Simulation summary

Sr2CuO2Br2 (I4/mmm) was studied in r²SCAN+U+rVV10, where its formation energy equals -2.25 eV/atom.
When Na2WO4 (Fd-3m) is measured, the formation enthalpy is -1544.7 kJ/mol (single crystal, 298.15 K, solution calorimetry). spinel disodium tungstate was studied in BLYP, where its formation energy equals -2.35 eV/atom.